{"compound": "amorphous ternary oxide containing indium and zinc in a mole ratio of 2 to 1", "system": "In atom (bonded to 5 O at 2.08 to 2.23 Å), no defects, quench #8", "method": "HSE06 on r2SCAN geometries", "remark": "such values missed their lab check, which had only other elements; a learned potential made the glass", "quadrupole coupling C_Q of ¹¹⁵In [MHz]": -162}
{"compound": "a-In–Ga–Zn–O with cation ratio In:Ga:Zn = 3:2:1", "system": "In atom (bonded to 5 O; 3.59 Å from the defect) at interstitial H (charge +1; as a hydroxyl; nearest metals Ga at 2.4 Å, In at 2.5 Å, In at 2.8 Å, In at 2.9 Å and In at 3.0 Å)", "method": "r2SCAN meta-GGA", "remark": "such values missed their lab check, which had only other elements; a learned potential made the glass", "quadrupole coupling C_Q of ¹¹⁵In [MHz]": 246, "field-gradient asymmetry η": 0.55}